Cd3In3P3SeS2 (Cm) was studied in SG4, where its m$_{h}$* (harmonic average over directions) equals 0.154 mₑ, its highest phonon frequency at q = 0 for the cell used in the calculation equals 344.6 1/cm and its alloy formation enthalpy from the R3m parent compounds CdInPS and CdInPSe equals -0.128 meV/atom.

MnAl (Pm-3m) (-1.6% biaxial strain in the (110) plane) was studied in r2SCAN+SOC, where its magnetization M equals 1.6 Bohr magnetons per atom.